## C14 TaMn2, under biaxial strain of +0.8% in the (0001) plane
LDA results
N(E) within ~0.4 eV of E_F: 1.453 states/eV per atom